Q: What does DFT-r2SCAN give for CuAl5 (I4/mcm)?
A: The average DOS within approximately ±0.4 eV of the Fermi level is 0.324 states/eV per atom.

Q: What does DFT (LDA) give for FeCoSi2 (C2/m, #12)?
A: The average DOS within approximately ±0.4 eV of the Fermi level is 0.659 states/eV per atom, the spin polarization ratio near the Fermi energy is 19.27 % and the largest atomic spin magnetic moment is 0.459 μ_B.

Task: estimate the TM result for Y2La4Pd3Pt3 (I4/mmm).
Answer: average DOS within approximately ±0.4 eV of the Fermi level 0.784 states/eV per atom

Task: estimate the DFT-r2SCAN result for PbGe5Si2 (Pmm2, #25).
Answer: average DOS within approximately ±0.4 eV of the Fermi level 0.038 states/eV per atom

Task: estimate the mTASK result for TiSn3S6Te2 (P3m1, #156).
Answer: average DOS within approximately ±0.4 eV of the Fermi level 0.164 states/eV per atom

Q: What does WC give for Pt2NiPdSi2 (P-4m2, #115)?
A: The average DOS within approximately ±0.4 eV of the Fermi level is 0.196 states/eV per atom.

Q: What does LAK give for Mg4Ag3PtSb4 (P-43m, #215)?
A: The average DOS within approximately ±0.4 eV of the Fermi level is 0.222 states/eV per atom.

Q: What does DFT-PBEsol give for Al6N4PAs (P3m1)?
A: The average DOS within approximately ±0.4 eV of the Fermi level is 0.145 states/eV per atom.

Q: What does HISS give for PdPtAg2 (F222, #22)?
A: The average DOS within approximately ±0.4 eV of the Fermi level is 0.304 states/eV per atom and the enthalpy of mixing ΔH_mix from the I41/amd end members PdAg and PtAg is 10.77 meV per atom.

Q: What does GAM give for Pt4Pd4ZnAg (C2/m)?
A: The average DOS within approximately ±0.4 eV of the Fermi level is 1.347 states/eV per atom and the enthalpy of mixing ΔH_mix from the Immm end members Pt2Pd2Zn and Pt2Pd2Ag is 2.009 meV per atom.

Task: estimate the DFT-r2SCAN result for CaHg2 (C2/m, #12) (remark: doubtful).
Answer: average DOS within approximately ±0.4 eV of the Fermi level 0.442 states/eV per atom

Task: estimate the DFT-PBEsol result for Li3Lu3Zn2Ag (P-62m, #189).
Answer: average DOS within approximately ±0.4 eV of the Fermi level 0.826 states/eV per atom, Hill-averaged shear modulus G_H 17.55 GPa, E_Hill 47.27 GPa, elastic stiffness coefficient c11 70.73 GPa, elastic stiffness coefficient c12 40.05 GPa and elastic stiffness coefficient c13 39.38 GPa